Compound, Space group, System, Functional, Remark, Result
4H-SiC, P63mc, "Ag on Si's site, on the hexagonal site of Si, net spin 1 μB at charge -2 and 0 μB at charge -3, in a metastable form at charge -3", DD-r2SCAN, "such barriers missed their lab check, and real ones can be far lower", "classical barrier for electron capture at charge state -2 (configuration-coordinate diagram) 0.24 eV; nonradiative electron capture barrier in the Marcus approximation, charge state -2 before capture 0.25 eV"
wurtzite GaN, P63mc, "vacancy of Ga next to a vacancy of N, charge +1, spin 1/2, about C1 symmetry, nucleus: N with 3 Ga at 1.85 to 1.87 Å, 3.45 Å from the atom with the most spin, mean of 2 alike", r2SCAN on HSE06 geometries, -, C_Q(¹⁴N) -1.72 MHz; atomic spin population (Voronoi partitioning) 0.052 electrons
gaseous SiH2(nBu), -, name: butyldihydridosilicon, binary-encounter-Bethe (BEB) theory on Hartree-Fock orbitals with an ωB97M-V threshold, not checked against measurements, total electron ionization cross section at 8 eV 0.0480 Å²; total electron ionization cross section at 10 eV 0.426 Å²; total electron ionization cross section at 12 eV 0.787 Å²; total electron ionization cross section at 15 eV 2.20 Å²; total electron ionization cross section at 20 eV 5.54 Å²; total electron ionization cross section at 30 eV 10.4 Å²
a-InGaZnO (In:Ga:Zn = 3:1:1), -, "O atom (neighbours Ga at 1.93 Å (which has 5 O), Zn at 1.96 Å (4 O), Zn at 2.02 Å (4 O), In at 2.20 Å (4 O); 3.29 Å from the defect) at an O vacancy holding one H (charge -1; as H on metal; the missing O was bonded to 3 In; nearest metals In at 1.8 Å, In at 2.0 Å, In at 2.5 Å, Zn at 2.6 Å and In at 3.6 Å)", LAK on r2SCAN geometries, "such values missed their lab check; a learned potential made the glass; metals trap two of the electrons, and in HSE06 such forms are almost never as stable as charge +1", ¹⁷O QCC (C_Q) -2.94 MHz; η (EFG) 0.13
CF₂ on hydroxylated w-ZnO(0001) with 5.6 bridge-bonded OH per nm², -, "coverage 0.92 per nm², reacted: split into CF (on O and Zn) and F (on Zn), 1 C-F bond opened", RPBE-D3//r2SCAN+rVV10, not checked against measurements; the slab has an unscreened polarization field; other products may be lower, "ΔE_ads, reactive, from the gas phase (exothermic < 0) -3.57 eV"
dissociative attachment process e + FSO₃H → F⁻ + SO₂(OH) in the gas phase, -, parent molecule: fluorosulfonic acid, CCSD(T)//ωB97X-D3(BJ), not checked against measurements, thermochemical threshold at 0 K 1.23 eV
dissociative attachment process e + ClF₅ → F⁻ + ClF₄ in the gas phase, -, -, PBE0-D3(BJ)//ωB97X-D3(BJ), not checked against measurements, thermochemical threshold at 0 K -1.60 eV
gas-phase dissociative electron attachment e⁻ + Nb(NtBu)H3 → NbH3⁻ + NtBu, -, -, CCSD(T)//ωB97X-D3(BJ), not checked against measurements; some of this molecule's thresholds have a large triples correction, thermochemical threshold at 0 K 4.95 eV
gas-phase reaction Ga(CH2Ph)Cl2 → GaCl2 + CH2Ph, -, -, ωB97M-V//PBE0-D3(BJ), not checked against measurements, bond dissociation enthalpy (BDE) at 298 K 257.4 kJ/mol; reaction Gibbs free energy at 298 K and 1 bar 205 kJ/mol; reaction Gibbs free energy at 500 K and 1 bar 167 kJ/mol; reaction Gibbs free energy at 700 K and 1 bar 128 kJ/mol
c-In₂O₃, -, "Si-for-In substitution (SiIn), 1 × 10²⁰ cm⁻³ defects in the +1 charge state on S₆ indium sites, relaxation time approximation at 300 K, excluding phonon scattering by free carriers", PBEsol (partly with r2SCAN force constants) + T-matrix and Boltzmann transport, the same calculation in r2SCAN missed its lab check on dopants that give free carriers; the defect's scattering is probably a little low, frequency at which the cumulative κ_L reaches 50% of its total 1.4 THz; phonon mean free path at 50% cumulative thermal conductivity 130 nm
the reaction MoNI2* → MoI2* + N* on Mo/N-terminated β-Mo2N(001), -, -, harmonic transition-state theory on rev-vdW-DF2, "this method missed its lab check on barriers; the program warned about an electronic state; only an estimate, as no saddle converged", log10 of the backward rate constant in site⁻¹ s⁻¹ at 300 °C and unit coverages 2.3
IrOCl₂⁻ formation by gas-phase elimination of atomic Cl from IrOCl₃⁻, -, -, ωB97M-V//ωB97X-D3(BJ), not checked against measurements; a ground state's spin is unsure, energy of dissociation at 0 K 2.98 eV
Hf₀.₅Zr₀.₅O₂ in the monoclinic P21/c phase with cation-site fractions of 12.5% Gd and 6.25% Ge and a compensating O-site vacancy fraction of 3.12%, -, "fully relaxed Hf₁₃Zr₁₃Gd₄Ge₂O₆₂ supercell, one special quasi-random structure", r2SCAN+rVV10, "not checked against measurements; the cell is held, and may deform if free", orientationally averaged ε_∞ 4.56
interstitial O in a stack of amorphous ZrO2 between Pt(111) electrodes, -, "1.1 Å from the electrode's outer plane at interface 1, 9.9×10¹³ per cm²", LAK, one site in one model; run without spin, "electron transfer to the electrode from the defect (QTAIM/Bader), number of electrons -1.02; Bader charge on O -1.05 e"
"1.0×10²¹ cm⁻³ Ga-doped SiC (polytype 4H, P63mc, Si-site dopant fraction 2.08%)", -, "neutral impurity under periodic boundary conditions, hexagonal-layer site surrounded by 4 C, site-symmetry group 3m, cell held at the undoped r2SCAN lattice, without spin-orbit coupling", HSE06 on r2SCAN geometries, "not checked against measurements; another form is close in energy, and other methods may prefer it", "VBM shift upon doping, with host-core alignment 0.149 eV; band-unfolding weight of the VBM state 91 %; projection of the VBM state onto Ga 2.9 %; CBM shift upon doping, with host-core alignment 0.080 eV; fraction of spectral weight preserved at the conduction band edge 99 %; percentage contribution of gallium to the conduction band minimum (CBM) 0.7 %"
the reaction Al(EtCp)Cl* → Al(EtCp)* + Cl* on Al/Ni-terminated NiAl(110), -, -, harmonic transition-state theory on optB88-vdW//rev-vdW-DF2, the same calculation in rev-vdW-DF2 missed its lab check on barriers, log10 k_f(200 °C) in s⁻¹ 10.6; log10 k_f(300 °C) in s⁻¹ 10.9; log10 k_f(400 °C) in s⁻¹ 11.1; log10 of the backward rate constant in site⁻¹ s⁻¹ at 300 °C and unit coverages 12.3